HSE06 gives a Si dangling bond (backed by three Si, a centre of the Pb family) near the interface of SiO2 on Si0.75Ge0.25(110) strained to Si (0.9 Å into the Si0.75Ge0.25 from interface 1, total charge 0, reaction: Si-H + H′2 → Si-H′ + HH′) (remark: one path at one site in one model; this method missed its lab check) a forward activation energy of 2.63 eV, a reverse activation energy of 2.62 eV and a reaction energy of 0.01 eV.